{"compound": "Rh(111) clean surface", "system": "reaction Pt(MeCp)Me3 → Pt(MeCp)Me2* + Me* (dissociative adsorption), 0.99 nm² surface cell", "method": "r²SCAN+rVV10", "remark": "r2SCAN+rVV10's magnetism here may be an artefact", "d(Pt–C) at the TS (bond cleaved) [Å]": 2.57, "lower-bound estimate of the transition structure's imaginary frequency [cm⁻¹]": 131}